Simulation summary

When an O atom (bonded to 1 Ga and 2 Zn; 1.68 Å from the defect) at interstitial H (charge +1; as a hydroxyl; nearest metals Zn at 2.3 Å, Zn at 2.3 Å, Zn at 2.4 Å, Zn at 2.6 Å and Zn at 2.9 Å) in amorphous Ga-Zn oxide (Ga:Zn = 1:5) is calculated with r2SCAN (remark: such values missed their lab check; a learned potential made the glass), the ¹⁷O QCC (C_Q) is 3.84 MHz and the asymmetry η_Q of the quadrupole coupling tensor is 0.37.